Calculated properties

r²SCAN with HSE06 band edges predicts that K on Zn's site in wurtzite ZnO in P63mc (with the pure elements as reservoirs) (remark: not converged with the cell's size; not checked against measurements) has an E<sub>form</sub> (E<sub>F</sub> at midgap) of 2.51 eV and a q minimizing the formation energy E<sub>f</sub>(q) at E<sub>F</sub> = E<sub>g</sub>/2 above the VBM of -1 e.

rev-vdW-DF2 with HSE06 band edges gives substitutional Br on the Se site in 2H-tungsten(IV) selenide (μ<sub>i</sub> = μ<sub>i</sub>(pure element) for every species) (remark: not checked against measurements) an E<sub>form</sub> (E<sub>F</sub> at midgap) of 1.32 eV and a q minimizing the formation energy E<sub>f</sub>(q) at E<sub>F</sub> = E<sub>g</sub>/2 above the VBM of 1 e.

rev-vdW-DF2 with HSE06 band edges predicts that Si on Zn's site in zinc-blende ZnSe in F-43m (with the pure elements as reservoirs) (remark: not checked against measurements) has an E<sub>form</sub> (E<sub>F</sub> at midgap) of 1.93 eV and a q minimizing the formation energy E<sub>f</sub>(q) at E<sub>F</sub> = E<sub>g</sub>/2 above the VBM of 2 e.

r²SCAN with HSE06 band edges predicts that an interstitial P atom in trigonal lithium metaniobate (μ<sub>i</sub> = μ<sub>i</sub>(pure element) for every species) (remark: a lower state may be missing; an unsure finite-size correction; not checked against measurements) has an E<sub>form</sub> (E<sub>F</sub> at midgap) of -3.07 eV and a q minimizing the formation energy E<sub>f</sub>(q) at E<sub>F</sub> = E<sub>g</sub>/2 above the VBM of 5 e.

HSE06 hybrid DFT predicts that substitutional Co on the B site in zinc-blende boron monophosphide in F-43m (μ<sub>i</sub> = μ<sub>i</sub>(pure element) for every species) (remark: a hybrid suits this metal reservoir poorly; not checked against measurements) has an E<sub>form</sub> (E<sub>F</sub> at midgap) of 2.96 eV, a q minimizing the formation energy E<sub>f</sub>(q) at E<sub>F</sub> = E<sub>g</sub>/2 above the VBM of 0.00 e, a formation energy (charge +1, Fermi level at VBM) of 2.42 eV, a formation energy (charge 0, Fermi level at VBM) of 2.96 eV and a formation energy (charge -1, Fermi level at VBM) of 4.01 eV.

HSE06 hybrid DFT gives an interstitial Ag atom in beta-moly disilicide in P6<sub>2</sub>22 (μ<sub>i</sub> = μ<sub>i</sub>(pure element) for every species) (remark: an unsure finite-size correction; a lower state may be missing; not checked against measurements) an E<sub>form</sub> (E<sub>F</sub> at midgap) of 7.53 eV, a q minimizing the formation energy E<sub>f</sub>(q) at E<sub>F</sub> = E<sub>g</sub>/2 above the VBM of 1 e, a formation energy (charge +1, Fermi level at VBM) of 7.26 eV and a formation energy (charge -1, Fermi level at VBM) of 8.20 eV.

rev-vdW-DF2 with HSE06 band edges predicts that La on B's site in BN in F-43m (with the pure elements as reservoirs) (remark: not converged with the cell's size; not checked against measurements) has an E<sub>form</sub> (E<sub>F</sub> at midgap) of 13.91 eV and a q minimizing the formation energy E<sub>f</sub>(q) at E<sub>F</sub> = E<sub>g</sub>/2 above the VBM of 0.00 e.

r²SCAN with HSE06 band edges gives substitutional Pt on the Ga site in CuAu-I GaAlAs<sub>2</sub> (ordered phase of the alloy, optimal growth conditions for incorporation, chemical potentials of -1.24 eV (Pt) and -0.64 eV (Ga) relative to their elemental references) (remark: not checked against measurements) an E<sub>form</sub> (E<sub>F</sub> at midgap) of 2.76 eV.

rev-vdW-DF2 with HSE06 band edges predicts that an interstitial Mo atom in monoclinic gallium sesquioxide (μ<sub>i</sub> = μ<sub>i</sub>(pure element) for every species) (remark: a lower state may be missing; an unsure finite-size correction; not checked against measurements) has an E<sub>form</sub> (E<sub>F</sub> at midgap) of 1.64 eV and a q minimizing the formation energy E<sub>f</sub>(q) at E<sub>F</sub> = E<sub>g</sub>/2 above the VBM of 4 e.

rev-vdW-DF2 with HSE06 band edges predicts that substitutional Si on the O site in t-zirconium(IV) oxide (μ<sub>i</sub> = μ<sub>i</sub>(pure element) for every species) (remark: an unsure finite-size correction; not checked against measurements) has an E<sub>form</sub> (E<sub>F</sub> at midgap) of 1.53 eV and a q minimizing the formation energy E<sub>f</sub>(q) at E<sub>F</sub> = E<sub>g</sub>/2 above the VBM of 6 e.

HSE06 hybrid DFT gives substitutional C on the Te site in α-germanium(II) telluride (μ<sub>i</sub> = μ<sub>i</sub>(pure element) for every species) (remark: not checked against measurements) an E<sub>form</sub> (E<sub>F</sub> at midgap) of 3.09 eV, a q minimizing the formation energy E<sub>f</sub>(q) at E<sub>F</sub> = E<sub>g</sub>/2 above the VBM of -2 e and a formation energy (charge -2, Fermi level at VBM) of 3.81 eV.

rev-vdW-DF2 with HSE06 band edges predicts that substitutional C on the Se site in Ge<sub>4</sub>Se<sub>3</sub>S in P-1 (ordered alloy phase, 2i site with 3 Ge in the first coordination shell, ⟨d⟩ = 2.57 Å, atoms exchanged with pure-element reservoirs) (remark: not checked against measurements) has an E<sub>form</sub> (E<sub>F</sub> at midgap) of 3.26 eV and a q minimizing the formation energy E<sub>f</sub>(q) at E<sub>F</sub> = E<sub>g</sub>/2 above the VBM of -2 e.

HSE06 hybrid DFT predicts that an interstitial Na atom in tungstia (WO<sub>3</sub>) in P2<sub>1</sub>/c (μ<sub>i</sub> = μ<sub>i</sub>(pure element) for every species) (remark: a lower state may be missing; not checked against measurements) has an E<sub>form</sub> (E<sub>F</sub> at midgap) of -3.55 eV, a q minimizing the formation energy E<sub>f</sub>(q) at E<sub>F</sub> = E<sub>g</sub>/2 above the VBM of 1 e, a formation energy (charge +1, Fermi level at VBM) of -5.11 eV and a formation energy (charge 0, Fermi level at VBM) of -2.13 eV.

r²SCAN+rVV10 with HSE06 band edges gives substitutional La on the Hf site in 1T-hafnium(IV) sulfide in P-3m1 (μ<sub>i</sub> = μ<sub>i</sub>(pure element) for every species) (remark: not checked against measurements) an E<sub>form</sub> (E<sub>F</sub> at midgap) of 0.55 eV and a q minimizing the formation energy E<sub>f</sub>(q) at E<sub>F</sub> = E<sub>g</sub>/2 above the VBM of -1 e.

HSE06 hybrid DFT gives an interstitial Zn atom in tetragonal barium metatitanate (μ<sub>i</sub> = μ<sub>i</sub>(pure element) for every species) (remark: the perfect host is probably unstable at 0 K; a lower state may be missing; not checked against measurements) an E<sub>form</sub> (E<sub>F</sub> at midgap) of 1.47 eV, a q minimizing the formation energy E<sub>f</sub>(q) at E<sub>F</sub> = E<sub>g</sub>/2 above the VBM of 2 e and a formation energy (charge +2, Fermi level at VBM) of -1.90 eV.

rev-vdW-DF2 with HSE06 band edges gives substitutional Ge on the Cd site in wurtzite cadmium(II) selenide (μ<sub>i</sub> = μ<sub>i</sub>(pure element) for every species) (remark: not checked against measurements) an E<sub>form</sub> (E<sub>F</sub> at midgap) of 1.18 eV and a q minimizing the formation energy E<sub>f</sub>(q) at E<sub>F</sub> = E<sub>g</sub>/2 above the VBM of 2 e.

rev-vdW-DF2 with HSE06 band edges predicts that substitutional As on the S site in 3R-moly disulfide in R3m (at the 3a Wyckoff position, CN = 3 (Mo), d<sub>avg</sub> = 2.40 Å, Δμ<sub>i</sub> = 0 for all exchanged species, referenced to the pure elements) (remark: not checked against measurements) has an E<sub>form</sub> (E<sub>F</sub> at midgap) of 1.27 eV and a q minimizing the formation energy E<sub>f</sub>(q) at E<sub>F</sub> = E<sub>g</sub>/2 above the VBM of -1 e.

rev-vdW-DF2 with HSE06 band edges predicts that interstitial Ni in Si2ON2 in Cmc21 (with the pure elements as reservoirs) (remark: a lower state may be missing; not checked against measurements) has an E<sub>form</sub> (E<sub>F</sub> at midgap) of 3.10 eV and a q minimizing the formation energy E<sub>f</sub>(q) at E<sub>F</sub> = E<sub>g</sub>/2 above the VBM of 0.00 e.

HSE06 hybrid DFT predicts that substitutional C on the Ta site in B-ditantalum pentoxide (μ<sub>i</sub> = μ<sub>i</sub>(pure element) for every species) (remark: a hybrid suits this metal reservoir poorly; not checked against measurements) has an E<sub>form</sub> (E<sub>F</sub> at midgap) of 7.83 eV, a q minimizing the formation energy E<sub>f</sub>(q) at E<sub>F</sub> = E<sub>g</sub>/2 above the VBM of -1 e and a formation energy (charge -1, Fermi level at VBM) of 10.21 eV.

r²SCAN+rVV10 with HSE06 band edges gives interstitial Cr in In3AlAs4 in P-43m (an ordered alloy, with the pure elements as reservoirs) (remark: a lower state may be missing; not checked against measurements) an E<sub>form</sub> (E<sub>F</sub> at midgap) of 1.14 eV and a q minimizing the formation energy E<sub>f</sub>(q) at E<sub>F</sub> = E<sub>g</sub>/2 above the VBM of 1 e.

r²SCAN with HSE06 band edges predicts that an interstitial P atom in 4H-carborundum (μ<sub>i</sub> = μ<sub>i</sub>(pure element) for every species) (remark: a lower state may be missing; not checked against measurements) has an E<sub>form</sub> (E<sub>F</sub> at midgap) of 8.66 eV and a q minimizing the formation energy E<sub>f</sub>(q) at E<sub>F</sub> = E<sub>g</sub>/2 above the VBM of 1 e.

rev-vdW-DF2 with HSE06 band edges predicts that an interstitial Zn atom in elemental silicon (Si) (μ<sub>i</sub> = μ<sub>i</sub>(pure element) for every species) (remark: a lower state may be missing; not checked against measurements) has an E<sub>form</sub> (E<sub>F</sub> at midgap) of 2.39 eV and a q minimizing the formation energy E<sub>f</sub>(q) at E<sub>F</sub> = E<sub>g</sub>/2 above the VBM of 1 e.

HSE06 hybrid DFT gives substitutional Sb on the As site in monoclinic diarsenic triselenide in P2<sub>1</sub>/c (Wyckoff site 4e with 3 Se neighbors at an average distance of 2.43 Å, chemical potentials set to those of the pure elements) (remark: not checked against measurements) an E<sub>form</sub> (E<sub>F</sub> at midgap) of -0.23 eV, a q minimizing the formation energy E<sub>f</sub>(q) at E<sub>F</sub> = E<sub>g</sub>/2 above the VBM of 0.00 e and a formation energy (charge 0, Fermi level at VBM) of -0.23 eV.

r²SCAN+rVV10 with HSE06 band edges gives substitutional Mo on the Sb site in rhombohedral diantimony tritelluride in R-3m (μ<sub>i</sub> = μ<sub>i</sub>(pure element) for every species) (remark: an unsure finite-size correction; not checked against measurements) an E<sub>form</sub> (E<sub>F</sub> at midgap) of 0.37 eV and a q minimizing the formation energy E<sub>f</sub>(q) at E<sub>F</sub> = E<sub>g</sub>/2 above the VBM of 0.00 e.

HSE06 hybrid DFT gives substitutional S on the N site in tritantalum pentanitride (Ta<sub>3</sub>N<sub>5</sub>) in Cmcm (Wyckoff position 8f, coordinated by 3 Ta at 2.01 Å on average, all Δμ = 0) (remark: not checked against measurements) an E<sub>form</sub> (E<sub>F</sub> at midgap) of 0.46 eV, a q minimizing the formation energy E<sub>f</sub>(q) at E<sub>F</sub> = E<sub>g</sub>/2 above the VBM of 1 e and a formation energy (charge +1, Fermi level at VBM) of -0.67 eV.

r²SCAN with HSE06 band edges gives substitutional Br on the N site in β-trisilicon tetranitride in P6<sub>3</sub>/m (Wyckoff position 2c, 3-fold coordinated by Si, mean distance 1.73 Å, elemental reservoirs) (remark: not converged with the cell's size; not checked against measurements) an E<sub>form</sub> (E<sub>F</sub> at midgap) of 7.49 eV and a q minimizing the formation energy E<sub>f</sub>(q) at E<sub>F</sub> = E<sub>g</sub>/2 above the VBM of 1 e.

r²SCAN with HSE06 band edges predicts that Ga on Ti's site in Pb2ZrTiO6 in R3m (with the pure elements as reservoirs) (remark: not checked against measurements) has an E<sub>form</sub> (E<sub>F</sub> at midgap) of 4.39 eV and a q minimizing the formation energy E<sub>f</sub>(q) at E<sub>F</sub> = E<sub>g</sub>/2 above the VBM of -1 e.

rev-vdW-DF2 with HSE06 band edges predicts that interstitial Ni in B4C in Cm (with the pure elements as reservoirs) (remark: a lower state may be missing; not checked against measurements) has an E<sub>form</sub> (E<sub>F</sub> at midgap) of 2.55 eV and a q minimizing the formation energy E<sub>f</sub>(q) at E<sub>F</sub> = E<sub>g</sub>/2 above the VBM of 0.00 e.

rev-vdW-DF2 with HSE06 band edges gives substitutional Nb on the Si site in zircon-type ZrSiO<sub>4</sub> (μ<sub>i</sub> = μ<sub>i</sub>(pure element) for every species) (remark: not converged with the cell's size; not checked against measurements) an E<sub>form</sub> (E<sub>F</sub> at midgap) of 2.08 eV and a q minimizing the formation energy E<sub>f</sub>(q) at E<sub>F</sub> = E<sub>g</sub>/2 above the VBM of 1 e.

HSE06 hybrid DFT gives an interstitial As atom in alpha-tin(II) oxide (μ<sub>i</sub> = μ<sub>i</sub>(pure element) for every species) (remark: an unsure finite-size correction; a lower state may be missing; not checked against measurements) an E<sub>form</sub> (E<sub>F</sub> at midgap) of 2.96 eV, a q minimizing the formation energy E<sub>f</sub>(q) at E<sub>F</sub> = E<sub>g</sub>/2 above the VBM of -1 e and a formation energy (charge -1, Fermi level at VBM) of 3.13 eV.

rev-vdW-DF2 with HSE06 band edges gives substitutional Hf on the Ga site in gallium mononitride (GaN) (μ<sub>i</sub> = μ<sub>i</sub>(pure element) for every species) (remark: not checked against measurements) an E<sub>form</sub> (E<sub>F</sub> at midgap) of -1.86 eV and a q minimizing the formation energy E<sub>f</sub>(q) at E<sub>F</sub> = E<sub>g</sub>/2 above the VBM of 1 e.

HSE06 hybrid DFT predicts that substitutional Ge on the Sc site in C-type scandium sesquioxide (at the 8a Wyckoff position, CN = 6 (O), d<sub>avg</sub> = 2.12 Å, Δμ<sub>i</sub> = 0 for all exchanged species, referenced to the pure elements) (remark: a hybrid suits this metal reservoir poorly; not checked against measurements) has an E<sub>form</sub> (E<sub>F</sub> at midgap) of 5.58 eV, a q minimizing the formation energy E<sub>f</sub>(q) at E<sub>F</sub> = E<sub>g</sub>/2 above the VBM of 1 e, a formation energy (charge +1, Fermi level at VBM) of 2.72 eV and a formation energy (charge -1, Fermi level at VBM) of 11.13 eV.